First-principles data

Crystal & System & Functional & Remark & Result \\
\hline
SiH(CH$_{3}$)$_{3}$(ads) → Si(CH$_{3}$)$_{3}$(ads) + H(ads) on Mo(110) at a (CH$_{3}$)$_{3}$CN precoverage of 2.9 nm⁻² & surface cell area 1.75 nm² & harmonic transition-state theory on rev-vdW-DF2 & this method missed its lab check on clean surfaces' barriers; the saddle is mainly another motion than the bond's breaking; may be too fast, as any rise to the separated fragments isn't counted & lg(k$_{fwd}$/s⁻¹) at 200 °C 5.3; lg(k$_{fwd}$/s⁻¹) at 300 °C 6.2; lg(k$_{fwd}$/s⁻¹) at 400 °C 6.8 \\
CH$_{3}$CH(CH$_{3}$)OH(ads) → CH$_{3}$C(CH$_{3}$)OH(ads) + H(ads) on Ir(111) at a CH$_{2}$CHCH$_{2}$ precoverage of 2.9 nm⁻² & surface cell area 1.03 nm² & harmonic transition-state theory on RPBE//rev-vdW-DF2 & the layer rearranges into a higher form than its reference, and a lower one may exist; may be too fast, as any rise to the separated fragments isn't counted; the reactant is unbound in this method, so this means little & lg(k$_{fwd}$/s⁻¹) at 200 °C 0.2; lg(k$_{fwd}$/s⁻¹) at 300 °C 2.5; lg(k$_{fwd}$/s⁻¹) at 400 °C 4.0 \\
dissociation of Ru(acac)(CO)$_{2}$* into Ru(CO)$_{2}$* and acac* on the Ru(10$\bar{1}$5) surface & acac: acetylacetonate & harmonic transition-state theory on r²SCAN+rVV10//rev-vdW-DF2 & the same calculation in rev-vdW-DF2 missed its lab check on barriers; the barrier may be too low, as DFT didn't follow the whole path & lg(k$_{fwd}$/s⁻¹) at 200 °C 8.4; lg(k$_{fwd}$/s⁻¹) at 300 °C 9.2; lg(k$_{fwd}$/s⁻¹) at 400 °C 9.7; log10 of the backward rate constant in site⁻¹ s⁻¹ at 300 °C and unit coverages 4.7 \\
the reaction RhH(PF3)4* → RhH(PF3)3* + PF3* on Rh(111) precovered with 5.7 CO per nm² & 1.57 nm² cell & harmonic transition-state theory on optB88-vdW//rev-vdW-DF2 & the same calculation in rev-vdW-DF2 missed its lab check on clean surfaces' barriers; may be too fast, as any rise to the separated fragments isn't counted & lg(k$_{fwd}$/s⁻¹) at 200 °C 12.1; lg(k$_{fwd}$/s⁻¹) at 300 °C 12.2; lg(k$_{fwd}$/s⁻¹) at 400 °C 12.3 \\
reaction CNH2* → NH2* + C* on Al/Cu-terminated η2-CuAl(001) (axes b < c < a) & - & harmonic transition-state theory on rev-vdW-DF2 & this method missed its lab check on barriers & lg(k$_{fwd}$/s⁻¹) at 200 °C 6.0; lg(k$_{fwd}$/s⁻¹) at 300 °C 7.4; lg(k$_{fwd}$/s⁻¹) at 400 °C 8.4; log10 of the backward rate constant in site⁻¹ s⁻¹ at 300 °C and unit coverages -1.0 \\